{"compound": "intermetallic Pt2InBi2", "space_group": "P21/m", "method": "DFT (r2SCAN)", "plasma frequency ωp [eV]": 3.96, "RMS Fermi velocity [×10⁵ m/s]": 6.47, "product of electrical resistivity ρ and carrier mean free path λ [×10⁻¹⁶ Ω m²]": 21.2, "lowest Drude plasma frequency [eV]": 3.08, "maximum plasma frequency [eV]": 4.88, "resistivity scaling figure of merit ρλ for the best axis [×10⁻¹⁶ Ω m²]": 13.9}
{"compound": "intermetallic LaCo2Ni", "space_group": "R3m", "method": "DFT (r2SCAN)", "C11 [GPa]": 168, "C12 [GPa]": 53.0, "C13 [GPa]": 49.5, "C33 [GPa]": 144, "C44 [GPa]": 4.1, "C14 [GPa]": 12.9}
{"compound": "Sn3Se3S", "space_group": "P21/m", "method": "hybrid DFT (HSE06)", "theoretical smallest direct band-gap energy Eg,dir [eV]": 0.30, "theoretical band-gap energy (incl. SOC) [eV]": 0.11, "theoretical lowest direct energy gap with spin–orbit effects [eV]": 0.29}
{"compound": "intermetallic ZrVZn4", "space_group": "F-43m", "method": "DFT (r2SCAN)", "bare Drude plasma energy [eV]": 2.48, "energy of the lowest plasmon mode [eV]": 14.42, "solar absorptance at zero transmittance [%]": 43, "visible light transmission (VLT) through a 10 nm film [%]": 16, "average interband ε₂ between 800 and 2500 nm": 29}